Calculated properties

formula; space group; theory; result
MnLiH₃; Pmmn, orthorhombic; r²SCAN; "reflectance at 450 nm 27 %; reflectance at 550 nm 31 %; reflectance at 633 nm 34 %; reflectance at 650 nm 36 %"
VTiO₄; C222₁, orthorhombic; r2SCAN+U; volume magnetization μ0M 0.17 T
Ir₃Rh₇; C2/m, monoclinic; r²SCAN; "hyperbolic bandwidth 0.00 eV; mean imaginary part of the interband dielectric function from 800 to 2500 nm 63"
AlZn₂Pd₄Ca; R3̄m, rhombohedral; r²SCAN; "CIE 1976 lightness 82; CIELAB a* 0.00; b* value 11; chroma C* 11"
GaSiSe3; C2/m; r2SCAN+rVV10; "Si–Se nearest-neighbor distance 2.29 Å; closest Ga–Ga contact distance 2.41 Å"
Ca3YPd8; R3m; r²SCAN; "interband ε2 at 0.5 eV 39; interband ε2 at 0.75 eV 55; interband ε2 at 1 eV 32; interband ε2 at 1.25 eV 28; interband ε2 at 1.5 eV 29; interband ε2 at 2 eV 16"
NpLiICl₄; C2/m, monoclinic; r2SCAN+rVV10; "Li–Cl nearest-neighbor distance 2.44 Å; Np–Cl nearest-neighbor distance 2.53 Å; Np–I nearest-neighbor distance 3.07 Å"
RbIO₂Cl₂; Cmcm, orthorhombic; r2SCAN+rVV10; "mean Bader atomic volume of rubidium 27.2 Å³; mean Bader atomic volume of iodine 18.9 Å³; mean Bader atomic volume of chlorine 35.2 Å³; mean Bader atomic volume of oxygen 18.8 Å³"